Computed values

gas-phase dissociative electron attachment e⁻ + SeMe(SH) → SeMe⁻ + SH by r2SCAN-D4//ωB97X-D3(BJ) (remark: not checked against measurements) → minimum energy thermochemically required for the reaction at 0 K 0.72 eV
gas-phase dissociative ionization e⁻ + MgCpBr → MgCp⁺ + Br + 2 e⁻ by r2SCAN-D4//ωB97X-D3(BJ) (remark: not checked against measurements) → minimum energy thermochemically required for the reaction at 0 K 10.88 eV
V(SiH3)2⁻ + SiH3 channel of dissociative attachment to V(SiH3)3 in the gas phase by B2GP-PLYP-D3(BJ)//ωB97X-D3(BJ) (remark: not checked against measurements; spin-contaminated) → minimum energy thermochemically required for the reaction at 0 K -0.35 eV
ion-pair process e⁻ + GaH2(NiPr2)(g) → GaH2⁻(g) + NiPr2⁺(g, rearranged) + e⁻ by ωB97M-V//ωB97X-D3(BJ) (remark: not checked against measurements) → minimum energy thermochemically required for the reaction at 0 K 7.27 eV